crystal, symmetry, theory, F_vib(50 K) [meV per atom], F_vib(100 K) [meV per atom], F_vib(200 K) [meV per atom], F_vib(298 K) [meV per atom], F_vib(600 K) [meV per atom], F_vib(1000 K) [meV per atom]
hexagonal K2GeF6, "P6_3mc, #186", DFT (r2SCAN), 50, 46, 31, 6, -107, -315
BaLaCuTe3, Pnma, r2SCAN+rVV10, 16, 8, -22, -65, -241, -534
GaMg2SbN4, "Pmn2_1, #31", DFT (r2SCAN), 76, 75, 69, 56, -18, -170
RbAgSe4, P212121, r2SCAN+rVV10, 19, 11, -19, -61, -233, -520
Bi6CoO16S2, "C2, #5", r2SCAN+U, 67, 64, 49, 27, -76, -267
GaNi2Mg3, "Fd-3m, #227", DFT (r2SCAN), 37, 34, 20, -5, -123, -338
C4H2KN3O, "P2_1/c, #14", r2SCAN+rVV10, 154, 152, 143, 128, 56, -83
TiFeLaCaO6, "Pc, #7", r2SCAN+U, 61, 59, 50, 33, -56, -231
GaRhCoMn, "F-43m, #216", DFT (r2SCAN), 35, 32, 17, -9, -131, -352
Ta2ZrN, "P4/nmm, #129", DFT (r2SCAN), 43, 40, 24, -1, -119, -333
GaMnCaSrO5, "C2, #5", r2SCAN+U, 60, 59, 49, 31, -61, -239
PdMn2O6, "P-31m, #162", r2SCAN+U+rVV10, 81, 80, 74, 63, -4, -148
orthorhombic perovskite UNaO3, -, r2SCAN+U, 50, 48, 35, 13, -92, -290
CrSbS, "P2_13, #198", DFT (r2SCAN), 37, 34, 18, -7, -129, -348
BaSn2Te3, P-3m1, r2SCAN+rVV10, 12, 2, -33, -81, -272, -585
BaPtSn3, I4mm, DFT (r2SCAN), 18, 11, -18, -59, -229, -515